Relaxed structures from a DFT study of the reaction Si-H + HCl → Si-Cl + H2 of one molecule with one Si-H bond in hydrogenated amorphous silicon carbonitride (SiCN:H) with 21% H (modelled as Si46N32C26H28)

They can include metastable forms, forms that only their symmetry keeps from distorting, and reference structures, such as a clean host or a free molecule. Many lattices were held, and may come from another functional. Learned potentials proposed many of the starting structures, and made any amorphous part.

A cell of the film after the reaction, with the volatile product taken out (26 C, 1 Cl, 27 H, 32 N and 46 Si atoms), relaxed in r2SCAN+rVV10:
132
Lattice="11.1336 0.1343 0.0898 0.134 11.1444 -0.0813 0.0886 -0.0813 11.3627" pbc="T T T"
H 3.127 3.127 0.047
C 9.512 6.264 0.162
H 1.118 1.599 0.343
H 4.311 6.63 0.265
H 10.228 5.463 0.379
Si 7.748 5.915 0.445
H 8.545 1.457 0.547
C 10.941 10.117 0.513
C 4.781 10.653 0.511
Si 1.541 10.346 0.651
N 6.977 7.433 0.877
Si 3.478 1.08 1.035
C 9.698 7.536 1.04
C 1.615 0.972 1.095
Si 6.236 3.508 1.053
C 8.218 10.232 1.065
Si 6.647 11.176 1.149
Si 4.082 8.875 1.296
N 7.588 4.539 1.514
N 6.407 1.842 1.59
Si 8.01 8.529 1.67
H 4.96 5.367 1.896
Si 9.826 10.587 1.861
C 2.441 9.443 2.037
H 1.042 6.188 2.051
H 3.953 3.967 2.19
C 4.992 4.316 2.234
N 10.236 0.963 2.607
Si 10.109 7.244 2.721
Si 0.894 1.27 2.809
C 3.756 1.305 2.848
N 4.8 8.248 2.786
N 6.3 10.876 2.753
N 0.48 6.316 2.892
Si 5.541 1.266 3.029
Si 8.402 4.628 3.112
N 9.868 3.765 3.222
N 10.454 9.097 3.16
N 1.662 3.034 3.274
N 8.807 6.29 3.42
Si 1.116 9.288 3.431
Si 3.229 10.73 3.359
Si 5.856 9.471 3.499
Si 9.655 2.08 3.724
C 7.533 8.68 3.66
C 1.464 11.009 3.928
Si 0.302 3.776 4.128
Si 5.524 4.568 4.074
N 3.008 6.163 4.129
H 10.064 9.318 4.088
H 8.137 9.482 4.098
Si 3.092 2.519 4.166
Si 4.315 7.304 4.218
Si 1.36 6.567 4.335
C 5.83 6.348 4.528
Si 7.585 7.023 4.456
C 7.243 3.984 4.587
C 4.515 10.222 4.562
N 5.749 1.568 4.669
N 11.029 2.342 4.773
N 1.269 8.232 4.805
N 8.658 1.459 5.035
C 4.216 3.8 5.242
Si 7.146 2.23 5.33
Si 4.515 0.671 5.537
N 2.9 1.435 5.548
Si 2.931 5.079 5.532
C 0.946 5.161 5.547
H 5.782 6.191 5.621
Si 1.474 0.389 5.748
N 8.203 6.497 6.028
Si 9.999 2.034 6.091
H 10.054 4.411 6.056
C 3.894 7.979 6.072
H 6.41 8.933 6.145
Si 4.991 9.424 6.148
Si 7.792 4.792 6.265
Si 2.128 8.558 6.32
C 9.374 3.752 6.609
H 4.202 7.173 6.743
N 2.238 10.238 6.691
N 11.177 0.953 6.759
H 3.23 5.668 6.845
H 7.866 7.042 6.826
N 6.51 2.192 6.973
Si 5.307 3.477 7.048
H 10.105 9.431 6.957
C 5.017 11.057 7.069
Si 0.49 5.903 7.445
N 6.458 4.735 7.495
H 8.687 0.083 7.604
C 1.039 7.737 7.658
Si 3.338 10.899 7.917
Si 6.311 0.767 7.979
H 2.431 2.089 8.104
Si 0.351 0.903 8.348
Si 10.778 9.148 8.259
Si 9.756 3.904 8.363
C 8.03 0.273 8.467
N 4.421 3.141 8.484
N 10.182 5.603 8.498
C 2.155 1.175 8.633
H 3.592 3.728 8.594
H 1.685 7.638 8.55
N 10.429 2.356 8.842
Cl 1.788 4.862 8.806
N 3.93 9.825 9.126
N 11.104 10.703 9.088
N 8.321 3.557 9.239
Si 6.908 4.528 9.288
Si 8.806 1.893 9.433
C 9.605 8.39 9.516
N 5.642 0.896 9.624
H 2.355 1.359 9.693
Si 9.228 6.581 9.658
H 3.225 9.415 9.734
Si 8.325 9.882 9.689
Si 4.973 2.446 9.997
C 7.331 6.163 9.961
N 6.664 9.278 9.974
Si 5.274 10.419 10.086
H 3.763 7.644 10.408
N 6.056 3.633 10.634
Si 10.106 10.925 10.575
H 0.819 7.55 10.732
Si 6.337 7.662 10.67
H 2.29 9.863 10.771
C 9.365 1.481 11.115
N 3.814 2.24 11.228
C 4.503 7.563 11.211
Si 10.677 8.392 11.169
H 10.075 2.266 11.389

A cell of the film with the gas or its products, at a minimum along the reaction's path (26 C, 1 Cl, 29 H, 32 N and 46 Si atoms), relaxed in r2SCAN+rVV10:
134
Lattice="11.2786 -0.0256 -0.1867 -0.0251 11.1966 0.0234 -0.1869 0.023 10.8884" pbc="T T T"
H 0.134 6.017 0.054
N 6.593 1.065 0.222
Si 1.914 2.634 0.247
Si 4.726 0.863 0.333
Si 3.663 5.751 0.281
Si 7.078 5.473 0.492
H 2.453 8.02 0.533
Si 0.467 4.683 0.572
Cl 11.234 8.22 0.638
C 0.862 1.096 0.658
C 3.487 7.691 0.713
Si 9.096 3.005 0.928
H 1.529 0.276 0.986
N 7.679 3.941 1.016
C 2.313 4.427 1.024
Si 6.983 8.35 1.048
H 10.909 9.443 1.049
N 7.705 9.962 1.024
H 5.205 4.161 1.065
C 5.27 5.268 1.133
N 10.461 4.027 1.409
N 7.804 6.848 1.427
H 10.4 10.487 1.486
Si 10.724 0.741 1.649
H 4.548 0.965 1.789
H 7.148 3.674 1.843
Si 7.511 0.244 1.872
C 8.95 1.436 1.983
N 5.789 8.544 2.264
H 2.582 1.299 2.39
Si 4.084 8.236 2.417
Si 2.649 3.951 2.797
Si 5.205 5.496 3.005
C 2.739 2.096 3.108
Si 10.519 4.534 3.064
Si 8.148 6.433 3.111
H 9.454 9.013 3.303
N 9.881 6.119 3.398
N 3.403 9.599 3.393
C -0.037 1.092 3.534
N 6.964 5.149 3.494
N 4.192 6.907 3.482
H 3.671 1.908 3.634
Si 9.573 1.823 3.735
N 4.094 4.369 3.698
C 6.747 10.827 3.682
C 1.019 4.195 3.758
Si 6.577 8.878 3.783
N 9.346 3.539 3.915
Si 1.195 2.31 4.088
C 10.056 9.026 4.224
Si 4.764 10.45 4.309
H 7.103 2.76 4.498
C 7.635 7.544 4.492
Si 10.767 10.766 4.537
Si 7.795 4.051 4.609
Si 10.613 7.229 4.57
Si 2.554 9.645 5.03
H 5.535 2.972 5.136
Si 4.329 7.436 5.127
C 5.4 8.937 5.136
C 9.411 0.731 5.225
N 0.921 6.873 5.181
Si 1.205 5.171 5.301
Si 7.697 0.05 5.373
H 5.915 1.24 5.377
Si 4.215 4.66 5.427
H 10.564 3.788 5.452
C 3.643 11.182 5.547
Si 8.822 8.439 5.597
N 5.188 6.042 5.71
C 0.969 10.436 5.689
N 1.361 2.148 5.788
H 4.11 2.457 5.917
C 4.956 3.155 6.047
Si 6.84 6.419 5.982
Si 2.058 0.65 6.118
N 6.602 1.118 6.12
C 11.127 4.44 6.136
N 2.727 5.036 6.134
C 2.975 8.175 6.134
N 9.8 7.081 6.188
C 7.879 4.906 6.348
C 7.921 9.776 6.534
Si 6.245 9.046 6.721
Si 9.702 5.397 6.826
Si 1.449 7.46 6.811
Si 9.785 1.028 7.045
H 3.575 8.599 6.951
Si 0.724 3.051 7.104
Si 5.915 2.202 7.292
N 6.689 7.492 7.349
Si 4 11.022 7.347
H 8.459 1.29 7.574
Si 0.636 10.265 7.571
N 5.103 9.793 7.715
N 10.771 2.2 7.783
N 0.677 8.604 7.842
N 10.273 10.732 7.823
C 2.19 0.194 7.949
Si 2.647 5.003 7.909
N 1.412 6.183 7.99
C 4.655 1.303 8.198
C 2.161 3.285 8.216
Si 8.691 10.037 8.222
Si 7.754 4.41 8.278
N 9.483 4.591 8.443
H -0.105 8.23 8.379
N 7.003 2.816 8.508
H 5.383 9.863 8.68
Si 2.982 1.727 8.767
H 4.374 6.391 8.948
H 1.171 6.553 8.906
H 5.153 0.805 9.028
Si 7.233 7.501 8.996
N 8.73 8.455 8.962
Si 10.223 3.159 9.119
H 1.627 3.582 9.127
H 3.487 8.611 9.14
H 6.011 5.709 9.248
N 7.641 11.099 9.248
H 4.564 4.66 9.337
C 3.837 5.485 9.272
C 7.082 5.699 9.496
Si 7.546 1.607 9.711
H 9.264 8.42 9.836
N 9.048 2.401 10.187
C 6.159 8.432 10.199
N 0.346 3.496 10.257
Si 4.308 8.759 10.359
H 0.388 0.851 10.512
N 3.194 1.849 10.517
Si 6.553 10.378 10.477
N 4.72 10.462 10.677

A cell of the film with the gas or its products, at a minimum along the reaction's path (26 C, 1 Cl, 29 H, 32 N and 46 Si atoms), relaxed in r2SCAN+rVV10:
134
Lattice="11.2786 -0.0256 -0.1867 -0.0251 11.1966 0.0234 -0.1869 0.023 10.8884" pbc="T T T"
N 6.613 1.043 0.248
Si 1.957 2.695 0.251
Si 3.679 5.741 0.304
H 0.15 6.128 0.272
Si 4.746 0.863 0.357
Si 7.105 5.412 0.522
Si 0.472 4.717 0.62
H 2.43 7.992 0.576
C 0.957 1.15 0.677
C 3.474 7.677 0.741
Si 9.145 2.935 0.939
H 1.686 0.372 0.954
N 7.713 3.869 1.049
N 7.703 9.916 1.01
H 5.199 4.131 1.087
C 2.33 4.442 1.05
Si 6.98 8.308 1.054
C 5.288 5.237 1.153
N 10.477 4 1.427
N 7.82 6.81 1.442
Cl 11.116 9.704 1.51
Si 10.883 0.609 1.677
H 4.563 0.96 1.811
Si 7.55 0.184 1.876
H 7.167 3.602 1.868
C 9.061 1.295 1.955
N 5.799 8.506 2.282
H 2.616 1.281 2.423
Si 4.089 8.215 2.441
Si 2.663 3.935 2.82
Si 5.216 5.47 3.024
C 2.771 2.083 3.133
Si 10.522 4.492 3.086
Si 8.157 6.401 3.133
N 9.888 6.08 3.429
H 9.449 8.99 3.394
N 3.418 9.577 3.414
N 6.972 5.118 3.507
N 4.197 6.88 3.499
C 0.014 1.051 3.568
Si 9.613 1.76 3.724
H 3.707 1.908 3.657
N 4.104 4.35 3.721
C 6.774 10.787 3.693
C 1.029 4.165 3.779
Si 6.588 8.84 3.802
N 9.34 3.475 3.9
Si 1.228 2.283 4.118
C 10.042 8.988 4.316
Si 4.777 10.422 4.33
H 7.085 2.722 4.48
C 7.64 7.506 4.518
Si 7.794 4.002 4.61
Si 10.605 7.194 4.615
Si 10.782 10.722 4.577
Si 2.565 9.62 5.048
Si 4.333 7.406 5.146
C 9.428 0.702 5.235
H 5.533 2.944 5.15
N 0.917 6.842 5.21
C 5.408 8.905 5.153
Si 1.208 5.142 5.323
Si 7.712 0.018 5.385
H 5.939 1.224 5.376
Si 4.221 4.632 5.45
H 10.573 3.737 5.466
Si 8.815 8.398 5.647
C 3.656 11.151 5.571
N 5.191 6.014 5.733
C 0.989 10.408 5.718
N 1.387 2.124 5.817
H 4.111 2.428 5.935
Si 6.846 6.379 5.994
Si 2.074 0.622 6.146
N 6.617 1.093 6.124
C 4.959 3.124 6.065
C 11.127 4.4 6.148
N 2.731 5.01 6.155
N 9.794 7.035 6.233
C 2.978 8.145 6.151
C 7.878 4.859 6.352
C 7.911 9.746 6.555
Si 6.244 9.01 6.74
Si 9.699 5.353 6.839
Si 1.45 7.434 6.832
H 3.58 8.568 6.968
Si 9.798 1.016 7.055
Si 0.739 3.024 7.128
Si 5.924 2.167 7.302
N 6.706 7.455 7.366
Si 4.007 10.986 7.371
H 8.473 1.284 7.583
Si 0.639 10.238 7.59
N 5.094 9.742 7.735
N 10.791 2.176 7.816
N 10.266 10.705 7.806
Si 2.655 4.983 7.931
N 0.671 8.575 7.866
C 2.199 0.167 7.979
N 1.412 6.154 8.008
C 4.668 1.267 8.21
C 2.177 3.262 8.236
Si 8.673 10.024 8.23
Si 7.751 4.38 8.29
H -0.138 8.202 8.362
N 7.001 2.791 8.522
N 9.478 4.571 8.451
H 5.386 9.809 8.696
Si 3.003 1.708 8.788
H 1.163 6.52 8.922
H 5.166 0.777 9.044
H 4.382 6.377 8.965
Si 7.227 7.47 9.019
N 8.721 8.45 9.003
Si 10.236 3.16 9.136
H 1.639 3.563 9.144
H 3.454 8.613 9.171
N 7.582 11.085 9.223
C 3.844 5.473 9.293
H 6.016 5.671 9.292
H 4.569 4.647 9.357
C 7.09 5.663 9.523
Si 7.547 1.586 9.721
H 9.202 8.463 9.907
H 10.008 11.064 10.131
N 9.063 2.378 10.185
C 6.136 8.4 10.211
N 0.355 3.569 10.264
Si 4.288 8.753 10.382
H 0.487 0.904 10.531
N 3.239 1.882 10.529
Si 6.537 10.354 10.481
H 9.589 10.68 10.611
N 4.713 10.454 10.7

A cell of the film after the reaction, with the volatile product taken out (26 C, 1 Cl, 27 H, 32 N and 46 Si atoms), relaxed in r2SCAN+rVV10:
132
Lattice="11.2786 -0.0256 -0.1867 -0.0251 11.1966 0.0234 -0.1869 0.023 10.8884" pbc="T T T"
N 6.613 1.049 0.243
Si 1.949 2.703 0.246
Si 3.674 5.744 0.31
H 0.155 6.144 0.289
Si 4.746 0.867 0.355
Si 7.098 5.428 0.523
C 0.909 1.179 0.649
Si 0.473 4.729 0.625
H 2.429 7.999 0.578
C 3.472 7.681 0.748
H 1.611 0.373 0.923
Si 9.134 2.96 0.946
N 7.704 3.889 1.047
N 7.668 9.926 1.042
H 5.201 4.14 1.087
C 2.33 4.444 1.058
Si 6.972 8.314 1.067
Cl 10.796 9.803 1.141
C 5.284 5.246 1.158
N 10.475 4.008 1.429
N 7.819 6.819 1.447
Si 10.815 0.648 1.626
H 4.572 0.965 1.81
Si 7.531 0.202 1.889
H 7.161 3.616 1.865
C 9.024 1.336 1.965
N 5.79 8.498 2.296
H 2.611 1.281 2.393
Si 4.084 8.21 2.453
Si 2.665 3.927 2.824
Si 5.216 5.468 3.03
C 2.762 2.071 3.119
Si 10.527 4.49 3.089
Si 8.16 6.402 3.134
N 9.892 6.078 3.428
H 9.472 8.979 3.355
N 3.415 9.571 3.428
C 0.003 1.009 3.531
N 6.976 5.118 3.512
N 4.192 6.874 3.512
H 3.694 1.883 3.647
Si 9.611 1.754 3.729
N 4.109 4.339 3.725
C 6.769 10.792 3.708
C 1.029 4.151 3.78
Si 6.589 8.842 3.808
N 9.351 3.474 3.911
Si 1.215 2.257 4.098
C 10.063 8.982 4.28
Si 4.78 10.419 4.341
H 7.095 2.721 4.488
C 7.647 7.509 4.519
Si 7.803 4.003 4.615
Si 10.619 7.19 4.606
Si 10.79 10.713 4.567
Si 2.57 9.613 5.064
C 9.444 0.695 5.245
H 5.55 2.944 5.16
N 0.93 6.836 5.207
Si 4.339 7.403 5.157
C 5.414 8.904 5.164
Si 1.215 5.133 5.322
Si 7.724 0.017 5.398
H 5.947 1.215 5.392
H 10.573 3.742 5.466
Si 4.228 4.627 5.454
Si 8.832 8.402 5.634
C 3.66 11.151 5.58
N 5.199 6.01 5.738
C 0.988 10.398 5.725
N 1.364 2.104 5.802
H 4.128 2.421 5.939
Si 6.853 6.381 6
Si 2.073 0.615 6.15
N 6.629 1.091 6.139
C 4.971 3.122 6.072
C 11.131 4.4 6.148
N 2.737 5.002 6.157
N 9.808 7.04 6.223
C 2.986 8.14 6.166
C 7.886 4.862 6.355
C 7.937 9.744 6.567
Si 6.262 9.012 6.747
Si 9.707 5.358 6.84
Si 1.455 7.426 6.837
H 3.585 8.562 6.984
Si 9.809 1.005 7.074
Si 0.737 3.017 7.118
Si 5.934 2.168 7.313
N 6.714 7.457 7.371
Si 4.017 10.988 7.378
H 8.478 1.264 7.591
Si 0.65 10.232 7.606
N 5.116 9.752 7.742
N 10.79 2.182 7.82
Si 2.654 4.973 7.933
N 0.682 8.568 7.875
N 10.287 10.706 7.851
C 2.208 0.162 7.983
N 1.41 6.143 8.007
C 4.676 1.27 8.22
C 2.177 3.25 8.226
Si 7.758 4.383 8.294
Si 8.703 10.015 8.256
H -0.121 8.196 8.381
N 7.019 2.787 8.529
N 9.483 4.581 8.455
H 5.396 9.803 8.707
Si 3.005 1.704 8.791
H 1.159 6.506 8.923
H 4.376 6.371 8.968
Si 7.233 7.471 9.025
N 8.734 8.435 9.017
H 5.174 0.778 9.052
Si 10.242 3.171 9.139
H 1.629 3.547 9.131
H 3.464 8.612 9.174
C 3.839 5.468 9.299
H 6.014 5.673 9.287
N 7.653 11.075 9.276
H 4.567 4.644 9.369
C 7.087 5.665 9.524
Si 7.571 1.585 9.734
H 9.193 8.465 9.933
N 9.078 2.386 10.199
C 6.142 8.404 10.219
N 0.361 3.597 10.257
Si 4.293 8.756 10.389
H 0.415 0.939 10.507
N 3.231 1.88 10.534
Si 6.547 10.358 10.497
N 4.716 10.458 10.7

A cell of the film with the gas or its products, at a minimum along the reaction's path (26 C, 1 Cl, 29 H, 32 N and 46 Si atoms), relaxed in r2SCAN+rVV10:
134
Lattice="11.2786 -0.0256 -0.1867 -0.0251 11.1966 0.0234 -0.1869 0.023 10.8884" pbc="T T T"
N 6.58 1.018 0.169
Si 1.906 2.568 0.201
Si 3.657 5.703 0.233
Si 4.719 0.815 0.287
Si 7.071 5.423 0.446
H 0.082 7.236 0.384
Si 0.462 4.596 0.546
H 2.445 7.981 0.489
C 0.849 1.046 0.614
C 3.475 7.641 0.669
Cl -0.031 8.501 0.709
H 1.517 0.223 0.932
Si 9.084 2.944 0.886
N 7.672 3.891 0.972
H 5.198 4.113 1.02
C 2.302 4.377 0.981
Si 6.973 8.302 1.001
N 7.685 9.914 0.978
C 5.262 5.22 1.089
N 10.446 3.981 1.367
N 7.802 6.8 1.377
H 10.42 10.4 1.446
Si 10.711 0.635 1.602
H 4.539 0.917 1.742
Si 7.506 0.192 1.832
H 7.14 3.625 1.798
C 8.939 1.384 1.94
N 5.78 8.485 2.221
H 2.569 1.249 2.342
Si 4.074 8.187 2.374
Si 2.641 3.898 2.757
Si 10.509 4.485 3.025
Si 5.196 5.448 2.96
C 2.729 2.045 3.061
Si 8.142 6.386 3.063
N 9.879 6.076 3.345
H 9.463 8.964 3.251
N 3.396 9.55 3.348
N 6.956 5.102 3.447
N 4.178 6.856 3.438
C -0.047 1.04 3.486
H 3.66 1.854 3.588
C 6.738 10.774 3.637
Si 9.566 1.772 3.684
C 1.009 4.145 3.712
N 4.087 4.319 3.652
Si 6.569 8.826 3.738
N 9.336 3.491 3.871
Si 1.181 2.256 4.04
C 10.048 8.977 4.182
Si 4.757 10.399 4.264
C 7.627 7.493 4.447
H 7.091 2.711 4.45
Si 10.606 7.183 4.526
Si 10.761 10.719 4.488
Si 7.785 4.001 4.563
Si 2.545 9.597 4.984
H 5.524 2.92 5.088
N 0.913 6.822 5.136
Si 4.319 7.386 5.083
C 5.392 8.885 5.091
C 9.401 0.683 5.177
Si 7.689 0 5.325
H 5.905 1.188 5.331
Si 1.197 5.12 5.256
H 10.555 3.739 5.408
Si 4.208 4.609 5.382
Si 8.814 8.391 5.548
C 3.636 11.132 5.502
C 0.962 10.388 5.644
N 1.354 2.1 5.741
N 5.18 5.992 5.664
H 4.099 2.408 5.871
Si 6.832 6.369 5.935
C 4.947 3.104 6
Si 2.05 0.601 6.072
N 6.593 1.068 6.072
C 11.118 4.391 6.091
N 2.719 4.984 6.088
N 9.791 7.031 6.143
C 2.966 8.127 6.089
C 7.87 4.856 6.301
C 7.912 9.726 6.487
Si 6.237 8.996 6.675
Si 9.693 5.348 6.779
Si 1.44 7.412 6.764
H 3.566 8.551 6.906
Si 9.775 0.978 6.996
Si 0.714 3.001 7.058
Si 5.907 2.151 7.244
N 6.682 7.442 7.303
Si 3.991 10.972 7.301
H 8.45 1.239 7.528
Si 0.626 10.216 7.525
N 10.76 2.151 7.736
N 5.094 9.741 7.67
N 0.664 8.553 7.795
N 10.262 10.682 7.774
C 2.182 0.144 7.903
Si 2.639 4.952 7.862
N 1.406 6.135 7.944
C 4.647 1.254 8.151
C 2.151 3.235 8.171
Si 7.744 4.361 8.231
Si 8.679 9.991 8.174
H -0.134 8.183 8.311
N 9.473 4.545 8.398
N 6.993 2.767 8.459
H 5.377 9.813 8.633
Si 2.974 1.677 8.72
H 4.366 6.34 8.902
H 1.187 6.519 8.859
Si 7.22 7.453 8.95
N 8.717 8.411 8.923
H 5.145 0.757 8.982
Si 10.208 3.108 9.071
H 1.622 3.533 9.084
H 3.473 8.561 9.096
C 3.829 5.434 9.226
H 6.002 5.659 9.203
N 7.628 11.05 9.2
H 4.556 4.609 9.292
C 7.072 5.65 9.45
Si 7.534 1.558 9.664
H 9.2 8.432 9.827
N 9.035 2.352 10.14
N 0.333 3.445 10.21
C 6.147 8.382 10.153
Si 4.297 8.712 10.313
Si 6.54 10.333 10.431
H 0.372 0.801 10.468
N 3.189 1.803 10.469
N 4.706 10.414 10.631
H -0.073 5.963 10.889

A cell of the film with the gas or its products, at a minimum along the reaction's path (26 C, 1 Cl, 29 H, 32 N and 46 Si atoms), relaxed in r2SCAN+rVV10:
134
Lattice="11.2786 -0.0256 -0.1867 -0.0251 11.1966 0.0234 -0.1869 0.023 10.8884" pbc="T T T"
H 9.365 5.877 0.008
N 6.625 1.052 0.177
Si 1.953 2.657 0.192
Si 4.761 0.863 0.297
Si 3.676 5.741 0.258
Si 7.076 5.437 0.441
Cl 0.356 6.743 0.385
H 2.488 8.019 0.508
C 0.874 1.14 0.575
Si 0.531 4.682 0.635
C 3.517 7.687 0.689
H 1.568 0.32 0.838
Si 9.135 2.976 0.896
N 7.714 3.918 0.983
H 5.203 4.132 1.028
C 2.36 4.386 1.015
Si 6.987 8.333 1.011
N 7.719 9.936 0.984
C 5.28 5.238 1.101
H 10.59 10.365 1.337
N 10.5 4.005 1.395
N 7.791 6.825 1.394
Si 10.775 0.627 1.576
Si 7.549 0.214 1.838
H 4.586 0.977 1.752
H 7.163 3.635 1.791
C 9.003 1.381 1.925
N 5.802 8.54 2.233
H 2.605 1.272 2.35
Si 4.105 8.22 2.39
Si 2.682 3.905 2.784
Si 5.222 5.467 2.97
C 2.762 2.055 3.084
Si 10.535 4.5 3.05
Si 8.155 6.404 3.071
H 9.481 8.991 3.261
N 9.889 6.085 3.366
N 4.215 6.882 3.446
N 3.419 9.575 3.366
C -0.005 1.029 3.475
N 6.975 5.121 3.455
H 3.688 1.854 3.617
C 6.782 10.805 3.65
Si 9.61 1.774 3.679
C 1.041 4.156 3.73
N 4.118 4.342 3.676
Si 6.598 8.861 3.748
N 9.356 3.492 3.869
Si 1.207 2.26 4.049
C 10.075 8.995 4.187
Si 4.782 10.428 4.278
H 7.101 2.726 4.434
Si 10.628 7.199 4.532
C 7.648 7.52 4.451
Si 10.795 10.732 4.5
Si 7.802 4.011 4.557
Si 2.573 9.617 5.001
H 5.55 2.946 5.105
N 0.937 6.84 5.141
Si 4.347 7.412 5.093
C 5.419 8.915 5.1
C 9.45 0.708 5.193
Si 7.733 0.029 5.338
H 5.95 1.217 5.332
Si 1.223 5.137 5.269
H 10.581 3.743 5.413
Si 4.235 4.633 5.404
C 3.661 11.155 5.519
Si 8.839 8.412 5.555
N 5.201 6.019 5.682
C 0.991 10.401 5.66
N 1.362 2.108 5.754
H 4.125 2.432 5.887
Si 6.855 6.395 5.933
C 4.975 3.127 6.019
Si 2.074 0.618 6.089
N 6.629 1.092 6.081
C 11.136 4.406 6.093
N 2.743 5.002 6.106
N 9.812 7.052 6.147
C 2.991 8.143 6.102
C 7.882 4.875 6.287
C 7.948 9.751 6.498
Si 6.27 9.025 6.681
Si 9.703 5.367 6.765
Si 1.46 7.429 6.774
H 3.591 8.563 6.921
Si 9.815 1.012 7.02
Si 0.738 3.022 7.069
Si 5.934 2.166 7.255
N 6.718 7.47 7.302
Si 4.02 10.989 7.316
H 8.484 1.272 7.536
Si 0.654 10.233 7.538
N 5.126 9.762 7.681
N 10.795 2.188 7.776
N 0.686 8.571 7.808
N 10.296 10.71 7.794
C 2.21 0.16 7.92
Si 2.647 4.976 7.881
N 1.407 6.147 7.942
C 4.676 1.27 8.161
C 2.176 3.249 8.181
Si 7.74 4.386 8.212
Si 8.713 10.013 8.188
H -0.104 8.194 8.33
N 9.468 4.574 8.369
N 7.021 2.786 8.464
H 5.413 9.828 8.644
Si 3.005 1.697 8.731
H 4.351 6.378 8.925
H 1.145 6.503 8.858
N 8.745 8.428 8.941
H 5.174 0.777 8.993
Si 7.232 7.474 8.955
Si 10.238 3.183 9.084
H 1.637 3.546 9.09
H 5.974 5.682 9.149
H 3.491 8.612 9.118
N 7.671 11.08 9.213
H 4.553 4.649 9.318
C 3.821 5.469 9.251
C 7.032 5.666 9.432
Si 7.58 1.592 9.672
H 9.218 8.433 9.849
N 9.079 2.402 10.146
N 0.352 3.622 10.213
H 9.223 5.591 10.221
C 6.171 8.419 10.158
Si 4.326 8.756 10.329
H 0.371 0.919 10.43
Si 6.575 10.368 10.44
N 3.23 1.85 10.475
N 4.741 10.457 10.648

A cell of the film after the reaction, with the volatile product taken out (26 C, 1 Cl, 27 H, 32 N and 46 Si atoms), relaxed in r2SCAN+rVV10:
132
Lattice="11.2786 -0.0256 -0.1867 -0.0251 11.1966 0.0234 -0.1869 0.023 10.8884" pbc="T T T"
N 6.618 1.048 0.179
Si 1.939 2.652 0.197
Si 3.681 5.744 0.248
Cl 0.042 6.654 0.181
Si 4.754 0.86 0.298
Si 7.103 5.44 0.46
H 2.456 7.999 0.509
C 0.876 1.126 0.586
Si 0.49 4.677 0.597
C 3.495 7.682 0.686
H 1.57 0.31 0.86
Si 9.128 2.961 0.896
N 7.709 3.906 0.989
H 5.215 4.141 1.027
C 2.331 4.423 1.003
Si 6.993 8.325 1.011
N 7.715 9.933 0.984
C 5.289 5.247 1.098
N 10.481 4.003 1.384
N 7.822 6.824 1.392
H 10.588 10.354 1.352
Si 10.773 0.618 1.583
Si 7.544 0.209 1.84
H 4.578 0.966 1.754
H 7.178 3.648 1.819
C 9.001 1.372 1.929
N 5.804 8.521 2.232
H 2.599 1.283 2.337
Si 4.101 8.216 2.389
Si 2.67 3.925 2.773
Si 10.532 4.5 3.043
Si 5.223 5.472 2.97
C 2.759 2.07 3.065
Si 8.165 6.407 3.076
H 9.487 8.987 3.262
N 9.896 6.086 3.37
N 4.209 6.882 3.449
N 3.423 9.576 3.365
C -0.003 1.032 3.478
N 6.981 5.123 3.456
H 3.691 1.874 3.59
C 6.776 10.8 3.649
Si 9.61 1.774 3.68
C 1.036 4.16 3.726
N 4.115 4.345 3.666
Si 6.598 8.854 3.748
N 9.359 3.493 3.87
Si 1.21 2.266 4.044
C 10.079 8.995 4.189
Si 4.786 10.427 4.279
H 7.106 2.731 4.446
Si 10.632 7.2 4.538
C 7.653 7.519 4.456
Si 10.796 10.733 4.501
Si 7.809 4.015 4.566
Si 2.576 9.62 5.002
H 5.552 2.944 5.1
N 0.941 6.843 5.144
Si 4.348 7.411 5.095
C 5.422 8.912 5.103
C 9.446 0.706 5.19
Si 7.729 0.027 5.338
H 5.946 1.216 5.338
Si 1.224 5.141 5.268
H 10.58 3.753 5.414
Si 4.237 4.633 5.395
C 3.665 11.157 5.518
Si 8.843 8.414 5.559
N 1.37 2.114 5.749
N 5.207 6.018 5.678
C 0.993 10.405 5.661
H 4.128 2.431 5.883
Si 6.86 6.393 5.941
C 4.976 3.127 6.013
Si 2.077 0.622 6.088
N 6.629 1.093 6.083
C 11.139 4.411 6.095
N 2.747 5.005 6.099
C 2.995 8.147 6.103
N 9.817 7.055 6.154
C 7.893 4.877 6.3
C 7.946 9.751 6.499
Si 6.27 9.021 6.685
Si 9.714 5.372 6.782
Si 1.466 7.432 6.776
H 3.595 8.569 6.921
Si 9.814 1.012 7.014
Si 0.741 3.025 7.066
Si 5.937 2.174 7.255
N 6.718 7.467 7.312
Si 4.023 10.995 7.317
H 8.484 1.27 7.536
Si 0.656 10.236 7.539
N 5.126 9.764 7.681
N 10.794 2.187 7.765
N 0.691 8.575 7.81
N 10.296 10.712 7.792
C 2.213 0.167 7.92
Si 2.662 4.979 7.874
N 1.423 6.151 7.943
C 4.678 1.277 8.163
C 2.18 3.256 8.178
Si 7.763 4.391 8.234
Si 8.711 10.021 8.187
H -0.099 8.196 8.331
N 9.487 4.582 8.393
N 7.023 2.794 8.469
H 5.407 9.819 8.647
Si 3.006 1.704 8.732
H 4.382 6.374 8.913
H 1.149 6.5 8.857
N 8.746 8.443 8.944
H 5.177 0.782 8.994
Si 7.246 7.478 8.963
Si 10.236 3.171 9.082
H 1.643 3.556 9.086
H 3.491 8.607 9.113
C 3.847 5.468 9.241
H 6.022 5.687 9.224
N 7.663 11.081 9.212
H 4.577 4.646 9.309
C 7.095 5.674 9.463
Si 7.572 1.59 9.673
H 9.216 8.451 9.853
N 9.074 2.391 10.145
N 0.354 3.579 10.212
C 6.166 8.412 10.162
Si 4.317 8.752 10.329
H 0.381 0.9 10.44
Si 6.568 10.365 10.441
N 3.224 1.856 10.48
N 4.734 10.453 10.646
